Ni(Me-amd)2 adsorbed on Ni(111) (Me-amd: N,N'-dimethylacetamidinate) was studied in detailed balance with unit sticking on rev-vdW-DF2 (remark: this method missed its lab check on binding energies), where its log10 of the thermal desorption rate constant k_des in s⁻¹ at 200 °C equals -11.2, its log10 of the thermal desorption rate constant k_des in s⁻¹ at 300 °C equals -5.0 and its log10 of the thermal desorption rate constant k_des in s⁻¹ at 400 °C equals -0.6.

SiHF3 adsorbed on Si-terminated Mo3Si(110) was studied in detailed balance with unit sticking on rev-vdW-DF2 (remark: this method missed its lab check on binding energies), where its log10 of the thermal desorption rate constant k_des in s⁻¹ at 200 °C equals 8.6, its log10 of the thermal desorption rate constant k_des in s⁻¹ at 300 °C equals 10.0 and its log10 of the thermal desorption rate constant k_des in s⁻¹ at 400 °C equals 10.9.

Within detailed balance with unit sticking on optB88-vdW//rev-vdW-DF2, SiH₂I₂ adsorbed on CsCl-type RuSi(110) with Ru/Si termination (remark: the same calculation in rev-vdW-DF2 missed its lab check on binding energies) is found to have a log10 of the thermal desorption rate constant k_des in s⁻¹ at 200 °C of -1.1, a log10 of the thermal desorption rate constant k_des in s⁻¹ at 300 °C of 2.1 and a log10 of the thermal desorption rate constant k_des in s⁻¹ at 400 °C of 4.2.

adsorbed CH₂CCHCCH on Mo(111) was studied in detailed balance with unit sticking on RPBE//rev-vdW-DF2 (remark: the same calculation in rev-vdW-DF2 missed its lab check on binding energies), where its log10 of the thermal desorption rate constant k_des in s⁻¹ at 200 °C equals -19.3, its log10 of the thermal desorption rate constant k_des in s⁻¹ at 300 °C equals -12.4 and its log10 of the thermal desorption rate constant k_des in s⁻¹ at 400 °C equals -7.6.

Within detailed balance with unit sticking on r2SCAN+rVV10//rev-vdW-DF2, adsorbed CH₃CHNH on Rh(111) (remark: the same calculation in rev-vdW-DF2 missed its lab check on binding energies; the slab's lower magnetic state isn't used) is found to have a log10 of the thermal desorption rate constant k_des in s⁻¹ at 200 °C of -1.5, a log10 of the thermal desorption rate constant k_des in s⁻¹ at 300 °C of 1.9 and a log10 of the thermal desorption rate constant k_des in s⁻¹ at 400 °C of 4.2.

AlHCl₂ on the mixed aluminum/cobalt-terminated CoAl (110) surface was studied in detailed balance with unit sticking on r2SCAN+rVV10//rev-vdW-DF2 (remark: the same calculation in rev-vdW-DF2 missed its lab check on binding energies; the slab's lower magnetic state isn't used), where its log10 of the thermal desorption rate constant k_des in s⁻¹ at 200 °C equals -15.3, its log10 of the thermal desorption rate constant k_des in s⁻¹ at 300 °C equals -9.8 and its log10 of the thermal desorption rate constant k_des in s⁻¹ at 400 °C equals -6.0.

Within detailed balance with unit sticking on RPBE//rev-vdW-DF2, CH₃NC(CH₃)NCH₂ on the mixed cobalt/silicon-terminated CoSi (100) surface (remark: the same calculation in rev-vdW-DF2 missed its lab check on binding energies) is found to have a log10 of the thermal desorption rate constant k_des in s⁻¹ at 200 °C of 0.9, a log10 of the thermal desorption rate constant k_des in s⁻¹ at 300 °C of 4.1 and a log10 of the thermal desorption rate constant k_des in s⁻¹ at 400 °C of 6.3.

adsorbed CH₂CCH₂ on Ru(0001) was studied in detailed balance with unit sticking on RPBE//rev-vdW-DF2 (remark: the same calculation in rev-vdW-DF2 missed its lab check on binding energies), where its log10 of the thermal desorption rate constant k_des in s⁻¹ at 200 °C equals 2.2, its log10 of the thermal desorption rate constant k_des in s⁻¹ at 300 °C equals 4.8 and its log10 of the thermal desorption rate constant k_des in s⁻¹ at 400 °C equals 6.7.

Within detailed balance with unit sticking on optB88-vdW//rev-vdW-DF2, HI_ad on N-term. ε-TaN(101̄1) (remark: the same calculation in rev-vdW-DF2 missed its lab check on binding energies; some starts fell apart, so it may be short-lived) is found to have a log10 of the thermal desorption rate constant k_des in s⁻¹ at 200 °C of 3.2, a log10 of the thermal desorption rate constant k_des in s⁻¹ at 300 °C of 5.3 and a log10 of the thermal desorption rate constant k_des in s⁻¹ at 400 °C of 6.7.

CO2 adsorbed on Ni/Si-terminated NiSi(111) was studied in detailed balance with unit sticking on r2SCAN+rVV10//rev-vdW-DF2 (remark: the same calculation in rev-vdW-DF2 missed its lab check on binding energies), where its log10 of the thermal desorption rate constant k_des in s⁻¹ at 200 °C equals 5.0, its log10 of the thermal desorption rate constant k_des in s⁻¹ at 300 °C equals 7.0 and its log10 of the thermal desorption rate constant k_des in s⁻¹ at 400 °C equals 8.3.

I2 surface species on a TaSi₂(101̄2) slab with silicon termination was studied in detailed balance with unit sticking on rev-vdW-DF2 (remark: this method missed its lab check on binding energies), where its log10 of the thermal desorption rate constant k_des in s⁻¹ at 200 °C equals 8.0, its log10 of the thermal desorption rate constant k_des in s⁻¹ at 300 °C equals 9.2 and its log10 of the thermal desorption rate constant k_des in s⁻¹ at 400 °C equals 10.0.

Within detailed balance with unit sticking on RPBE//rev-vdW-DF2, adsorbed SiI₂ on Cu(111) (remark: the same calculation in rev-vdW-DF2 missed its lab check on binding energies; some starts fell apart, so it may be short-lived) is found to have a log10 of the thermal desorption rate constant k_des in s⁻¹ at 200 °C of 3.9, a log10 of the thermal desorption rate constant k_des in s⁻¹ at 300 °C of 6.2 and a log10 of the thermal desorption rate constant k_des in s⁻¹ at 400 °C of 7.7.

Within detailed balance with unit sticking on rev-vdW-DF2, adsorbed CH₃C(CH₂)OH on Ir(111) (remark: this method missed its lab check on binding energies) is found to have a log10 of the thermal desorption rate constant k_des in s⁻¹ at 200 °C of 2.4, a log10 of the thermal desorption rate constant k_des in s⁻¹ at 300 °C of 5.2 and a log10 of the thermal desorption rate constant k_des in s⁻¹ at 400 °C of 7.1.

Within detailed balance with unit sticking on RPBE//rev-vdW-DF2, C2H2 adsorbed on Pt(111) (remark: the same calculation in rev-vdW-DF2 missed its lab check on binding energies) is found to have a log10 of the thermal desorption rate constant k_des in s⁻¹ at 200 °C of -2.5, a log10 of the thermal desorption rate constant k_des in s⁻¹ at 300 °C of 0.9 and a log10 of the thermal desorption rate constant k_des in s⁻¹ at 400 °C of 3.3.

Within detailed balance with unit sticking on rev-vdW-DF2, adsorbed AlHBr₂ on W(110) (remark: this method missed its lab check on binding energies; some starts fell apart, so it may be short-lived) is found to have a log10 of the thermal desorption rate constant k_des in s⁻¹ at 200 °C of -14.0, a log10 of the thermal desorption rate constant k_des in s⁻¹ at 300 °C of -8.6 and a log10 of the thermal desorption rate constant k_des in s⁻¹ at 400 °C of -4.9.

Within detailed balance with unit sticking on rev-vdW-DF2, Rh(C2H4)2Cp adsorbed on Si-terminated MnP-type RhSi(011) (axes b < a < c) (remark: this method missed its lab check on binding energies) is found to have a log10 of the thermal desorption rate constant k_des in s⁻¹ at 200 °C of 8.6, a log10 of the thermal desorption rate constant k_des in s⁻¹ at 300 °C of 10.2 and a log10 of the thermal desorption rate constant k_des in s⁻¹ at 400 °C of 11.3.

C₂H₂ on the mixed aluminum/nickel-terminated NiAl (110) surface was studied in detailed balance with unit sticking on r2SCAN+rVV10//rev-vdW-DF2 (remark: the same calculation in rev-vdW-DF2 missed its lab check on binding energies), where its log10 of the thermal desorption rate constant k_des in s⁻¹ at 200 °C equals -8.5, its log10 of the thermal desorption rate constant k_des in s⁻¹ at 300 °C equals -4.1 and its log10 of the thermal desorption rate constant k_des in s⁻¹ at 400 °C equals -1.0.

Al(CH₃)ClI surface species on an Al₃Ti(110) slab with aluminum termination was studied in detailed balance with unit sticking on rev-vdW-DF2 (remark: this method missed its lab check on binding energies; some starts fell apart, so it may be short-lived), where its log10 of the thermal desorption rate constant k_des in s⁻¹ at 200 °C equals -2.0, its log10 of the thermal desorption rate constant k_des in s⁻¹ at 300 °C equals 1.4 and its log10 of the thermal desorption rate constant k_des in s⁻¹ at 400 °C equals 3.7.

CH₃CH(CH₃)CH₃ on the mixed aluminum/iridium-terminated IrAl (110) surface was studied in detailed balance with unit sticking on rev-vdW-DF2 (remark: this method missed its lab check on binding energies), where its log10 of the thermal desorption rate constant k_des in s⁻¹ at 200 °C equals 10.6, its log10 of the thermal desorption rate constant k_des in s⁻¹ at 300 °C equals 11.4 and its log10 of the thermal desorption rate constant k_des in s⁻¹ at 400 °C equals 11.9.

SiH2I2 adsorbed on Si/Ti-terminated C54-TiSi2(131) (axes a < b < c) was studied in detailed balance with unit sticking on r2SCAN+rVV10//rev-vdW-DF2 (remark: the same calculation in rev-vdW-DF2 missed its lab check on binding energies; an adsorbate has partly split; some starts fell apart, so it may be short-lived), where its log10 of the thermal desorption rate constant k_des in s⁻¹ at 200 °C equals -6.3, its log10 of the thermal desorption rate constant k_des in s⁻¹ at 300 °C equals -2.3 and its log10 of the thermal desorption rate constant k_des in s⁻¹ at 400 °C equals 0.5.

Within detailed balance with unit sticking on rev-vdW-DF2, TaI₅ surface species on an Al₃Ta(110) slab with aluminum termination (remark: this method missed its lab check on binding energies; some starts fell apart, so it may be short-lived) is found to have a log10 of the thermal desorption rate constant k_des in s⁻¹ at 200 °C of -10.0, a log10 of the thermal desorption rate constant k_des in s⁻¹ at 300 °C of -5.3 and a log10 of the thermal desorption rate constant k_des in s⁻¹ at 400 °C of -1.9.

AlCl₃ on the mixed aluminum/scandium-terminated Al₃Sc (111) surface was studied in detailed balance with unit sticking on rev-vdW-DF2 (remark: this method missed its lab check on binding energies), where its log10 of the thermal desorption rate constant k_des in s⁻¹ at 200 °C equals -2.6, its log10 of the thermal desorption rate constant k_des in s⁻¹ at 300 °C equals 0.6 and its log10 of the thermal desorption rate constant k_des in s⁻¹ at 400 °C equals 2.8.

Within detailed balance with unit sticking on optB88-vdW//rev-vdW-DF2, SiClF₃* on tetragonal MoSi₂(110) (Mo/Si termination) (remark: the same calculation in rev-vdW-DF2 missed its lab check on binding energies) is found to have a log10 of the thermal desorption rate constant k_des in s⁻¹ at 200 °C of 10.9, a log10 of the thermal desorption rate constant k_des in s⁻¹ at 300 °C of 11.7 and a log10 of the thermal desorption rate constant k_des in s⁻¹ at 400 °C of 12.2.

Within detailed balance with unit sticking on rev-vdW-DF2, Ni(iPr-amd)2 adsorbed on Si-terminated NiSi2(111) (iPr-amd: N,N'-diisopropylacetamidinate) (remark: this method missed its lab check on binding energies) is found to have a log10 of the thermal desorption rate constant k_des in s⁻¹ at 200 °C of -11.0, a log10 of the thermal desorption rate constant k_des in s⁻¹ at 300 °C of -5.3 and a log10 of the thermal desorption rate constant k_des in s⁻¹ at 400 °C of -1.4.